DFT results

crystal, system, theory, remark, "log10 of the rate constant of crossing the barrier in s⁻¹ (from the adsorbed state, 300 °C)", "log10 of the rate constant of crossing the barrier in s⁻¹ (from the adsorbed state, 400 °C)"
SiO2(101) surface (α-cristobalite) bearing 4.9 OH/nm² as single silanols, "reaction O-Mn(EtCp)* + H2S → O-Mn(SH)* + EtCpH (co-reactant's ligand exchange; following O-H* + Mn(EtCp)2 → O-Mn(EtCp)* + EtCpH; the grafted Mn is bonded to one O and one OH of the surface), slab model with a 1.63 nm² lateral cell", transition-state theory on HSE06-D3(BJ)//r²SCAN+rVV10, r2SCAN+rVV10 missed its lab check on barriers; the products lie above the transition state, 7.9, 8.5